Crystal  System  Theory  Remark  Result
the reactant complex of the gas-phase ligand exchange MoI4 + SiH2Cl2 → MoHI3 + SiHCl2I  triplet  ωB97X-D3(BJ)  -  entropy at 298 K and 1 bar relative to the separated reactants -136.7 J/(mol K); total Hirshfeld charge on the first reactant's atoms 0.02 e; net spin population on the first reactant's atoms 2.00
the product complex of the gas-phase reaction Al(CH3CH(CH3)O)(CH3)2 + SiCl(OSiH3)3 → Al(CH3CH(CH3)O)(CH3)Cl + Si(CH3)(OSiH3)3  singlet; second reactant: a molecular model of a chloride; surface modeled: silica  ωB97X-D3(BJ)  -  entropy at 298 K and 1 bar relative to the separated reactants -251.3 J/(mol K); Al-O distance (additional bond between the two reactants) 1.85 Å; Al-O Mayer bond order (additional bond between the two reactants) 0.64; O-Si distance (additional bond between the two reactants) 1.97 Å; O-Si Mayer bond order (additional bond between the two reactants) 0.52; total Hirshfeld charge on the first reactant's atoms 0.22 e
complex between the products CrO$_{2}$(NH$_{2}$NH)Cl and HCl of the gas-phase CrO$_{2}$Cl$_{2}$ + N$_{2}$H$_{4}$ protolysis  spin-zero state  ωB97X-D3(BJ)  spin-contaminated  entropy at 298 K and 1 bar relative to the separated reactants -127.7 J/(mol K); total Hirshfeld charge on the first reactant's atoms -0.46 e; magnitude of the net spin population on the first reactant's atoms 0.86
product complex of the gas-phase protolysis Ni(acac)2 + HI → Ni(acac)I + Hacac  triplet; Hacac: acetylacetone (enol), acac: acetylacetonate  ωB97X-D3(BJ)  a ground state's spin is unsure  entropy at 298 K and 1 bar relative to the separated reactants -139.1 J/(mol K)
the reactant complex of the gas-phase protolysis NiCl2 + CH3SH → Ni(CH3S)Cl + HCl  triplet  ωB97X-D3(BJ)  -  entropy at 298 K and 1 bar relative to the separated reactants -128.1 J/(mol K); total Hirshfeld charge on the first reactant's atoms -0.31 e; net spin population on the first reactant's atoms 1.89
the reactant complex of the gas-phase insertion Nb(CH3)3Cl2 + SiCl2 → Nb(SiCl3)(CH3)3Cl  singlet  ωB97X-D3(BJ)  -  entropy at 298 K and 1 bar relative to the separated reactants -215.6 J/(mol K); Nb-Cl distance (additional bond between the two reactants) 2.73 Å; Nb-Cl Mayer bond order (additional bond between the two reactants) 0.47; total Hirshfeld charge on the first reactant's atoms -0.02 e
product complex of the gas-phase reaction Mo(N(CH3)2)4 + C6H5OH → Mo(OC6H5)(N(CH3)2)3 + HN(CH3)2  singlet; second reactant: a molecular model of a phenolic hydroxyl; surface modeled: an oxidised carbon mask, or a resist  ωB97X-D3(BJ)  -  entropy at 298 K and 1 bar relative to the separated reactants -189.1 J/(mol K); total Hirshfeld charge on the first reactant's atoms 0.21 e
intermediate formed when IrF$_{6}$ undergoes gas-phase ligand exchange with Ga(CH$_{3}$)$_{3}$ to yield Ir(CH$_{3}$)F$_{5}$ and Ga(CH$_{3}$)$_{2}$F  quartet state, no reacting bonds besides the old Ir-F and the new Ga-F  ωB97X-D3(BJ)  -  entropy at 298 K and 1 bar relative to the separated reactants -94.3 J/(mol K); F-Ga distance (additional bond between the two reactants) 2.05 Å; F-Ga Mayer bond order (additional bond between the two reactants) 0.36; total Hirshfeld charge on the first reactant's atoms -0.32 e; net spin population on the first reactant's atoms 2.00